DFT results

LaLuAl<sub>2</sub>O<sub>6</sub> in P-3m1, at 10 GPa by HSE06+BSE -> real part of the complex refractive index at 589 nm with excitonic effects 2.002
BaRhSbO<sub>6</sub> in P-31c by vdW-DF-C09 -> total magnetic moment per atom 0.22 μ_B/atom